r2SCAN meta-GGA gives GaIn$_4$Ag$_8$ (Pmm2, No. 25) an unscreened free-electron (Drude) plasma energy of 6.21 eV, a smallest principal value of unscreened ħω_p of 5.01 eV, a lowest volume plasmon energy E$_p$ of 9.70 eV, a negative of the ratio of the real to the imaginary part of the permittivity at 633 nm of 1.7, an absorptance averaged over the solar spectrum in the opaque limit of 17 % and a visible transmittance T$_{vis}$ at a film thickness of 10 nm of 26 %.

r2SCAN meta-GGA predicts that Ga$_6$AgCu$_6$ (Immm, No. 71) has an unscreened free-electron (Drude) plasma energy of 5.19 eV, a smallest principal value of unscreened ħω_p of 4.77 eV, a lowest volume plasmon energy E$_p$ of 14.61 eV, a negative of the ratio of the real to the imaginary part of the permittivity at 633 nm of 0.70, an absorptance averaged over the solar spectrum in the opaque limit of 26 % and a visible transmittance T$_{vis}$ at a film thickness of 10 nm of 16 %.

r2SCAN meta-GGA gives Zn$_2$Rh$_5$SiB$_2$ (P4/mbm, No. 127) an unscreened free-electron (Drude) plasma energy of 2.98 eV, a smallest principal value of unscreened ħω_p of 2.56 eV, a lowest volume plasmon energy E$_p$ of 21.46 eV, an absorptance averaged over the solar spectrum in the opaque limit of 47 %, a visible transmittance T$_{vis}$ at a film thickness of 10 nm of 27 % and a spectral extent of optical hyperbolicity of 0.00 eV.

r2SCAN meta-GGA gives AlCuCaGe$_2$ (I-4m2, No. 119) an unscreened free-electron (Drude) plasma energy of 3.95 eV, a smallest principal value of unscreened ħω_p of 3.87 eV, a lowest volume plasmon energy E$_p$ of 14.88 eV, an absorptance averaged over the solar spectrum in the opaque limit of 50 %, a visible transmittance T$_{vis}$ at a film thickness of 10 nm of 23 % and a spectral extent of optical hyperbolicity of 0.00 eV.

r2SCAN meta-GGA predicts that Ir$_2$NbTiCa (I-4m2, No. 119) has an unscreened free-electron (Drude) plasma energy of 3.35 eV, a smallest principal value of unscreened ħω_p of 3.26 eV, a lowest volume plasmon energy E$_p$ of 12.98 eV, an absorptance averaged over the solar spectrum in the opaque limit of 51 %, a visible transmittance T$_{vis}$ at a film thickness of 10 nm of 32 % and a spectral extent of optical hyperbolicity of 0.00 eV.

r2SCAN meta-GGA gives Rh$_6$MgGe$_4$ (P-6m2, No. 187) an unscreened free-electron (Drude) plasma energy of 3.22 eV, a smallest principal value of unscreened ħω_p of 3.02 eV, a lowest volume plasmon energy E$_p$ of 20.24 eV, an absorptance averaged over the solar spectrum in the opaque limit of 46 %, a visible transmittance T$_{vis}$ at a film thickness of 10 nm of 25 % and a spectral extent of optical hyperbolicity of 0.00 eV.

r2SCAN meta-GGA gives Pd$_3$Sr$_2$AsP$_2$ (Immm, No. 71) an unscreened free-electron (Drude) plasma energy of 3.07 eV, a smallest principal value of unscreened ħω_p of 2.05 eV, a lowest volume plasmon energy E$_p$ of 14.33 eV, an absorptance averaged over the solar spectrum in the opaque limit of 54 %, a visible transmittance T$_{vis}$ at a film thickness of 10 nm of 44 % and a spectral extent of optical hyperbolicity of 0.00 eV.

r2SCAN meta-GGA predicts that Ni$_5$SrGe$_3$ (Cmcm, No. 63) has an unscreened free-electron (Drude) plasma energy of 2.88 eV, a smallest principal value of unscreened ħω_p of 2.58 eV, a lowest volume plasmon energy E$_p$ of 15.94 eV, a negative of the ratio of the real to the imaginary part of the permittivity at 633 nm of 0.38, an absorptance averaged over the solar spectrum in the opaque limit of 40 % and a visible transmittance T$_{vis}$ at a film thickness of 10 nm of 30 %.

r2SCAN meta-GGA predicts that Cu$_2$ScAs$_2$ (P-3m1, No. 164) has an unscreened free-electron (Drude) plasma energy of 4.83 eV, a smallest principal value of unscreened ħω_p of 4.75 eV, a lowest volume plasmon energy E$_p$ of 16.98 eV, an absorptance averaged over the solar spectrum in the opaque limit of 53 %, a visible transmittance T$_{vis}$ at a film thickness of 10 nm of 44 % and a spectral extent of optical hyperbolicity of 0.00 eV.

r2SCAN meta-GGA predicts that Ca3ScSn12 (P4/mmm) has an unscreened free-electron (Drude) plasma energy of 4.78 eV, a smallest principal value of unscreened ħω_p of 4.58 eV, a lowest volume plasmon energy E$_p$ of 13.41 eV, a negative of the ratio of the real to the imaginary part of the permittivity at 633 nm of 1.2, an absorptance averaged over the solar spectrum in the opaque limit of 20 % and a visible transmittance T$_{vis}$ at a film thickness of 10 nm of 17 %.

r2SCAN meta-GGA predicts that ZnRh$_5$Ni$_2$Y$_2$ (P4/mbm, No. 127) has an unscreened free-electron (Drude) plasma energy of 2.83 eV, a smallest principal value of unscreened ħω_p of 2.47 eV, a lowest volume plasmon energy E$_p$ of 11.31 eV, a negative of the ratio of the real to the imaginary part of the permittivity at 633 nm of 0.54, an absorptance averaged over the solar spectrum in the opaque limit of 33 % and a visible transmittance T$_{vis}$ at a film thickness of 10 nm of 23 %.

r2SCAN meta-GGA predicts that Pd4Au3Pb (I4/mmm) has an unscreened free-electron (Drude) plasma energy of 5.29 eV, a smallest principal value of unscreened ħω_p of 5.07 eV, a negative of the ratio of the real to the imaginary part of the permittivity at 633 nm of 0.30, an absorptance averaged over the solar spectrum in the opaque limit of 36 %, a visible transmittance T$_{vis}$ at a film thickness of 10 nm of 27 % and a spectral extent of optical hyperbolicity of 0.00 eV.

r2SCAN meta-GGA predicts that Rh$_5$Ru (Cmmm, No. 65) has an unscreened free-electron (Drude) plasma energy of 7.83 eV, a smallest principal value of unscreened ħω_p of 6.71 eV, a lowest volume plasmon energy E$_p$ of 9.29 eV, a negative of the ratio of the real to the imaginary part of the permittivity at 633 nm of 1.0, an absorptance averaged over the solar spectrum in the opaque limit of 17 % and a visible transmittance T$_{vis}$ at a film thickness of 10 nm of 9 %.

r2SCAN meta-GGA gives ZnIrRuV (F-43m, No. 216) an unscreened free-electron (Drude) plasma energy of 2.08 eV, a lowest volume plasmon energy E$_p$ of 15.75 eV, an absorptance averaged over the solar spectrum in the opaque limit of 37 %, a visible transmittance T$_{vis}$ at a film thickness of 10 nm of 7 % and an average interband ε₂ between 800 and 2500 nm of 20.

r2SCAN meta-GGA predicts that In$_6$Rh$_5$Ni (P2/m, No. 10) has an unscreened free-electron (Drude) plasma energy of 5.03 eV, a smallest principal value of unscreened ħω_p of 4.29 eV, a lowest volume plasmon energy E$_p$ of 11.80 eV, a negative of the ratio of the real to the imaginary part of the permittivity at 633 nm of 0.08, an absorptance averaged over the solar spectrum in the opaque limit of 44 % and a visible transmittance T$_{vis}$ at a film thickness of 10 nm of 34 %.

r2SCAN meta-GGA predicts that Ru$_3$Hf$_3$Ge$_2$Si (P-62m, No. 189) has an unscreened free-electron (Drude) plasma energy of 4.01 eV, a smallest principal value of unscreened ħω_p of 1.84 eV, a lowest volume plasmon energy E$_p$ of 19.99 eV, an absorptance averaged over the solar spectrum in the opaque limit of 46 %, a visible transmittance T$_{vis}$ at a film thickness of 10 nm of 20 % and a spectral extent of optical hyperbolicity of 0.96 eV.